DFT results

At the r2SCAN + spin-orbit coupling level, Li-natrolite (Li₂Al₂Si₃O₁₀·2H₂O) shows a valence spin splitting of 0.00 meV and a conduction spin splitting of 0.00 meV.